First-principles data

DFT-HSE06 run on diamond (carbon), Mg-Al pair (Mg_C–Al_C), charge 0, spin 1/2, about Cs symmetry, nucleus: C with 4 C at 1.50 to 1.56 Å, 1.5 Å from the atom with the most spin, mean of 2 alike finished: isotropic ¹³C hyperfine coupling constant = -6.11 MHz, ¹³C anisotropic hyperfine parameter b (A∥ = a + 2b) = 1.50 MHz, N↑ − N↓ in the atom's Voronoi cell = 0.003 electrons, net s-electron spin within the atom's projector augmented-wave sphere = -0.001 electrons
harmonic transition-state theory on optB88-vdW//rev-vdW-DF2 run on surface reaction SiHCl3(a) → SiCl3(a) + H(a) on the Si termination of NiSi2(111) in the presence of 15.6 preadsorbed Si atoms per nm², slab cell with a surface area of 1.15 nm² (remark: the same calculation in rev-vdW-DF2 missed its lab check on clean surfaces' barriers; may be too fast, as any rise to the separated fragments isn't counted) finished: log10(k_f/s⁻¹) at 200 °C = 4.9, log10(k_f/s⁻¹) at 300 °C = 6.1, log10(k_f/s⁻¹) at 400 °C = 7.0, log10 of the reaction probability per incident gas molecule at 300 °C = -6.2